DFT results

According to GGA-PBEsol, InSc2N3 (P-3m1, #164) (-1% axial strain in the [0001] direction) has an energy relative to the unstrained cell of 1.263 meV/atom and a uniaxial stress, positive in tension of -3.439 GPa.
According to PET-OMat-S (machine-learned potential), Si7Ge4Sn3 (Cm, #8) (ε_biax = +3.6% in the (010) plane, all other strains zero) has an energy relative to the unstrained cell of 27.60 meV/atom and a mean in-plane stress, positive in tension of 4.678 GPa.
According to GGA-PBE, a two-dimensional crystal of Al2SeS (both in-plane lattice constants changed by -2%) has an energy relative to the unstrained cell of 7.619 meV/atom and a mean in-plane stress, positive in tension of -2.121 N/m.
According to MACE-MPA-0 (machine-learned potential), BeHgCdTe3 (P3m1, #156) (-1.5% axial strain in the [1-100] direction) has an energy relative to the unstrained cell of 0.866 meV/atom and a uniaxial stress, positive in tension of -0.577 GPa.
At the GGA-PBE level, GaAl3PSbAs2 (Amm2) (+3.6% biaxial strain in the (001) plane, other dimensions held) shows an energy relative to the unstrained cell of 26.20 meV/atom and a mean in-plane stress, positive in tension of 4.442 GPa.
According to LDA, Si2CGe (I-42d, #122) (ε_biax = +1.5% in the (100) plane) has an energy relative to the unstrained cell of 5.254 meV/atom and a mean in-plane stress, positive in tension of 3.816 GPa.
At the PET-OMat-S+D3(BJ) (machine-learned potential) level, trirutile MgSb2O6 (ε_biax = -1.5% in the (001) plane) shows an energy relative to the unstrained cell of 5.198 meV/atom and a mean in-plane stress, positive in tension of -4.982 GPa.
At the MACE-MPA-0 (machine-learned potential) level, CsCl-type AlNi (+2.4% axial strain in the [001] direction) shows an energy relative to the unstrained cell of 1.673 meV/atom and a uniaxial stress, positive in tension of 1.728 GPa.
At the PET-OMat-S (machine-learned potential) level, ζ-Mn2N (Pbcn) (-1.2% uniaxial strain along [001]) shows an energy relative to the unstrained cell of 0.901 meV/atom and a uniaxial stress, positive in tension of -2.353 GPa.
At the PET-OMAD-S (machine-learned potential) level, Ga2PSb (P-4m2) (+1% biaxial strain in the (001) plane) shows an energy relative to the unstrained cell of 1.525 meV/atom and a mean in-plane stress, positive in tension of 1.009 GPa.
According to Stillinger-Weber (force field), ZnHgSTe (R3m, #160) (+1.5% axial strain in the [11-20] direction) has an energy relative to the unstrained cell of 1.070 meV/atom and a uniaxial stress, positive in tension of 0.847 GPa.
According to rigid-ion Morse (force field), Zr2TiGeO8 (Cm) (+3% biaxial strain in the (100) plane) has an energy relative to the unstrained cell of 19.93 meV/atom and a mean in-plane stress, positive in tension of 7.694 GPa.
According to PBEsol+D3(BJ), Bi2S3 (R-3m, #166) (+1% axial strain in the [11-20] direction) has an energy relative to the unstrained cell of 0.539 meV/atom and a uniaxial stress, positive in tension of 0.706 GPa.
At the GFN1-xTB (tight binding) level, WSSe (P-3m1, #164) (+0.75% axial strain in the [11-20] direction) shows an energy relative to the unstrained cell of 0.578 meV/atom and a uniaxial stress, positive in tension of 1.359 GPa.
According to r²SCAN, B1 LiCl (+2% axial strain in the [111] direction) has an energy relative to the unstrained cell of 0.918 meV/atom and a uniaxial stress, positive in tension of 1.281 GPa.
According to SevenNet-0 (machine-learned potential), stannite-type HgCu2GeS4 (ε_biax = +2% in the (001) plane) has an energy relative to the unstrained cell of 3.370 meV/atom and a mean in-plane stress, positive in tension of 1.310 GPa.